First-principles data

| Formula | Symmetry | Case | Theory | Remark | Result |
|---|---|---|---|---|---|
| hexagonal Hf₂N₂S | P6₃/mmc, #194 | -4.5% biaxial strain in the (0001) plane, other dimensions held | r²SCAN+rVV10 | - | hole mass (harmonic mean over directions) 0.425 m_e |
| RbNa3O2 | P-3m1 | on the lattice of RbAg3O2 | PBE | doubtful: the gap is so narrow that the bands may be inverted | hole mass (harmonic mean over directions) 0.762 m_e |
| monoclinic SnZn₃O₄ | Cm, #8 | - | PBEsol | - | hole mass (harmonic mean over directions) 1.627 m_e |
| trigonal InGa₅Al₂Se₈ | P3m1, #156 | +3% biaxial strain in the (0001) plane, other dimensions held | PBE+D3(BJ) | - | hole mass (harmonic mean over directions) 0.195 m_e; energy relative to the unstrained cell 14.57 meV/atom; mean in-plane stress, positive in tension 2.959 GPa |
| monoclinic Mg₂GeTiO₆ | Cc, #9 | - | MS2 | - | hole mass (harmonic mean over directions) 3.868 m_e |
| hexagonal ZrSiC₂ | P6₃mc, #186 | - | vdW-DF-cx | - | hole mass (harmonic mean over directions) 0.731 m_e |
| zinc silicate phase II | - | - | r2SCAN | doubtful | hole mass (harmonic mean over directions) 2.796 m_e |
| tetragonal Y₂ScInN₄ | I4̄m2, #119 | - | LDA | - | hole mass (harmonic mean over directions) 0.409 m_e |
| Se3As2S11 | P-1 | +1.6% uniaxial strain along [001], other dimensions held | PBE+D3(BJ) | doubtful | hole mass (harmonic mean over directions) 1.795 m_e |
| θ-Al2O3 | C2/m | +1.6% uniaxial strain along [010] | LDA | - | hole mass (harmonic mean over directions) 4.180 m_e; energy relative to the unstrained cell 2.437 meV/atom; uniaxial stress, positive in tension 5.493 GPa |
| tetragonal LaLuAl₂O₆ | I4̄2m, #121 | +1% biaxial strain in the (001) plane | PBEsol | - | hole mass (harmonic mean over directions) 1.062 m_e; energy relative to the unstrained cell 1.947 meV/atom; mean in-plane stress, positive in tension 3.261 GPa |
| trigonal Ge₂SbScTe₅ | P3m1, #156 | - | rev-vdW-DF2 | - | hole mass (harmonic mean over directions) 0.122 m_e |